First-principles data

When a niobium atom occupying a magnesium lattice site (NbMg) in MgO (magnesium oxide) (charge 0, spin 3/2, about Oh symmetry, nucleus: Nb with 6 O at 2.21 Å, part of the defect and with the most spin) is calculated with DD-PBE0 on HSE06 geometries (remark: transition-metal guests' couplings missed their lab check; the orbital term is left out, and may be large), the axial ⁹³Nb hyperfine coupling b (A∥ = a + 2b) is 0.00 MHz.